Calculations on KIn4I5 [I4/m, tetragonal] with r²SCAN+rVV10 yield a principal component of the electric field gradient at the potassium site of -0.085 ×10²¹ V/m², a ηQ(K) of 0.00, a K NQCC (absolute value) of 0.123 MHz, a frequency of the uppermost K NQR line of 0.062 MHz, a principal component of the electric field gradient at the indium site of 0.54 ×10²¹ V/m² and a ηQ(In) of 0.29.
Calculations on MgGaSn4 [P21/c] with DFT (r2SCAN) yield a principal component of the electric field gradient at the magnesium site of -0.65 ×10²¹ V/m², a ηQ(Mg) of 0.93, a Mg NQCC (absolute value) of 3.14 MHz, a frequency of the uppermost Mg NQR line of 0.842 MHz, a principal component of the electric field gradient at the gallium site of -3.05 ×10²¹ V/m² and a ηQ(Ga) of 0.96.
Calculations on MnAl2Se3S [P1] with DFT (r2SCAN) yield a principal component of the electric field gradient at the manganese site of 1.89 ×10²¹ V/m², a ηQ(Mn) of 0.69, a Mn NQCC (absolute value) of 15.1 MHz, a frequency of the uppermost Mn NQR line of 4.21 MHz, a principal component of the electric field gradient at the sulfur site of -7.17 ×10²¹ V/m² and a ηQ(S) of 0.59.
With DFT (r2SCAN), we obtain for TiNb2Au [P4/mmm] a principal component of the electric field gradient at the titanium site of -0.72 ×10²¹ V/m², a ηQ(Ti) of 0.00, a Ti NQCC (absolute value) of 4.27 MHz, a frequency of the uppermost Ti NQR line of 0.916 MHz, a principal component of the electric field gradient at the niobium site of -2.98 ×10²¹ V/m² and a ηQ(Nb) of 0.38.
With DFT (r2SCAN), we obtain for Na2UHfN4 [P2/m] a principal component of the electric field gradient at the uranium site of 66.2 ×10²¹ V/m², a ηQ(U) of 0.38, a principal component of the electric field gradient at the hafnium site of 18.3 ×10²¹ V/m², a ηQ(Hf) of 0.72, a Hf NQCC (absolute value) of 1495 MHz and a frequency of the uppermost Hf NQR line of 303 MHz.
Calculations on CaIrN [P42/mmc, tetragonal] with DFT (r2SCAN) yield a principal component of the electric field gradient at the calcium site of -0.37 ×10²¹ V/m², a ηQ(Ca) of 0.00, a Ca NQCC (absolute value) of 0.363 MHz, a frequency of the uppermost Ca NQR line of 0.078 MHz, a principal component of the electric field gradient at the nitrogen site of -4.96 ×10²¹ V/m² and a ηQ(N) of 0.07.
With DFT (r2SCAN), we obtain for Mn5Fe5Si2C2 [Cmcm] a principal component of the electric field gradient at the silicon site of 2.50 ×10²¹ V/m², a ηQ(Si) of 0.61, a principal component of the electric field gradient at the carbon site of 0.53 ×10²¹ V/m² and a ηQ(C) of 0.82.
Calculations on CaAsO3 [Cmcm, orthorhombic] with DFT (r2SCAN) yield a principal component of the electric field gradient at the calcium site of 1.47 ×10²¹ V/m², a ηQ(Ca) of 0.47, a Ca NQCC (absolute value) of 1.45 MHz, a frequency of the uppermost Ca NQR line of 0.303 MHz, a principal component of the electric field gradient at the arsenic site of 14.2 ×10²¹ V/m² and a ηQ(As) of 0.97.
Calculations on Ti4PdZn3 [Pmma, orthorhombic] with DFT (r2SCAN) yield a principal component of the electric field gradient at the palladium site of 2.92 ×10²¹ V/m², a ηQ(Pd) of 0.87, a Pd NQCC (absolute value) of 46.6 MHz and a frequency of the uppermost Pd NQR line of 12.6 MHz.
With DFT (r2SCAN), we obtain for V5Mo [C2/m, monoclinic] a principal component of the electric field gradient at the molybdenum site of -4.13 ×10²¹ V/m², a ηQ(Mo) of 0.11, a Mo NQCC (absolute value) of 2.20 MHz and a frequency of the uppermost Mo NQR line of 0.657 MHz.
With DFT (r2SCAN), we obtain for marcasite-type RuSb2 a principal component of the electric field gradient at the ruthenium site of 14.4 ×10²¹ V/m², a ηQ(Ru) of 0.83, a Ru NQCC (absolute value) of 160 MHz, a frequency of the uppermost Ru NQR line of 43.6 MHz, a principal component of the electric field gradient at the antimony site of -25.2 ×10²¹ V/m² and a ηQ(Sb) of 0.67.
Calculations on Sc4AlN3 [P63/mmc, hexagonal] with DFT (r2SCAN) yield a principal component of the electric field gradient at the aluminum site of -5.51 ×10²¹ V/m², a ηQ(Al) of 0.00, an Al NQCC (absolute value) of 19.5 MHz and a frequency of the uppermost Al NQR line of 5.86 MHz.
With r²SCAN+rVV10, we obtain for CoTaTe2 [P21/c] a principal component of the electric field gradient at the cobalt site of 3.48 ×10²¹ V/m², a ηQ(Co) of 0.94, a Co NQCC (absolute value) of 35.4 MHz, a frequency of the uppermost Co NQR line of 6.86 MHz, a principal component of the electric field gradient at the tantalum site of 23.6 ×10²¹ V/m² and a ηQ(Ta) of 0.60.
With DFT (r2SCAN), we obtain for Sc2Mn4Zn3C3 [C2/c, monoclinic] a principal component of the electric field gradient at the scandium site of -1.12 ×10²¹ V/m², a ηQ(Sc) of 0.51, a Sc NQCC (absolute value) of 5.97 MHz and a frequency of the uppermost Sc NQR line of 1.24 MHz.
With r²SCAN+rVV10, we obtain for Pb4SnPoS4 [R3m, rhombohedral] a principal component of the electric field gradient at the tin site of -0.88 ×10²¹ V/m², a ηQ(Sn) of 0.00, a principal component of the electric field gradient at the polonium site of 32.2 ×10²¹ V/m² and a ηQ(Po) of 0.00.
Calculations on Ba3MnSb2O9 [C2/c, monoclinic] with r²SCAN+U yield a principal component of the electric field gradient at the manganese site of -0.38 ×10²¹ V/m², a ηQ(Mn) of 0.82, a Mn NQCC (absolute value) of 3.02 MHz, a frequency of the uppermost Mn NQR line of 0.824 MHz, a principal component of the electric field gradient at the antimony site of 2.11 ×10²¹ V/m² and a ηQ(Sb) of 0.43.
With DFT (r2SCAN), we obtain for Y8P3NSe3 [R-3m, rhombohedral] a principal component of the electric field gradient at the selenium site of 2.63 ×10²¹ V/m² and a ηQ(Se) of 0.05.
With DFT (r2SCAN), we obtain for CaLaNi2Sb2 [P63/mmc, hexagonal] a principal component of the electric field gradient at the antimony site of -3.20 ×10²¹ V/m², a ηQ(Sb) of 0.00, a Sb NQCC (absolute value) of 42.1 MHz and a frequency of the uppermost Sb NQR line of 12.6 MHz.
With DFT (r2SCAN), we obtain for Ca2PuZrN4 [P2/m, monoclinic] a principal component of the electric field gradient at the zirconium site of 3.66 ×10²¹ V/m², a ηQ(Zr) of 0.53, a Zr NQCC (absolute value) of 15.6 MHz and a frequency of the uppermost Zr NQR line of 4.45 MHz.
With r²SCAN+U, we obtain for CoVAsO6 [P-31c, trigonal] a principal component of the electric field gradient at the oxygen site of 7.14 ×10²¹ V/m², a ηQ(O) of 0.85, an O NQCC (absolute value) of 4.42 MHz and a frequency of the uppermost O NQR line of 1.20 MHz.
Calculations on CaPd3In5 [Cmcm, orthorhombic] with DFT (r2SCAN) yield a principal component of the electric field gradient at the calcium site of -0.93 ×10²¹ V/m², a ηQ(Ca) of 0.41, a Ca NQCC (absolute value) of 0.914 MHz and a frequency of the uppermost Ca NQR line of 0.192 MHz.
Calculations on Na2ZnS2 [Ibam, orthorhombic] with DFT (r2SCAN) yield a principal component of the electric field gradient at the sodium site of -0.91 ×10²¹ V/m², a ηQ(Na) of 0.51, a Na NQCC (absolute value) of 2.29 MHz, a frequency of the uppermost Na NQR line of 1.19 MHz, a principal component of the electric field gradient at the zinc site of 1.14 ×10²¹ V/m² and a ηQ(Zn) of 0.36.
With r²SCAN+rVV10, we obtain for SrSeS2 [C2/c, monoclinic] a principal component of the electric field gradient at the strontium site of -3.94 ×10²¹ V/m², a ηQ(Sr) of 0.00, a Sr NQCC (absolute value) of 29.1 MHz, a frequency of the uppermost Sr NQR line of 4.85 MHz, a principal component of the electric field gradient at the selenium site of -70.9 ×10²¹ V/m² and a ηQ(Se) of 0.32.
Calculations on Nb2CoAu [P4/mmm, tetragonal] with DFT (r2SCAN) yield a principal component of the electric field gradient at the niobium site of -2.27 ×10²¹ V/m², a ηQ(Nb) of 0.00, a Nb NQCC (absolute value) of 17.6 MHz, a frequency of the uppermost Nb NQR line of 2.93 MHz, a principal component of the electric field gradient at the cobalt site of -2.25 ×10²¹ V/m² and a ηQ(Co) of 0.00.